{"compound": "tetragonal ScTi3As2", "space_group": "I4mm, tetragonal", "method": "r2SCAN", "total magnetic moment per atom [Bohr magnetons per atom]": 0.00}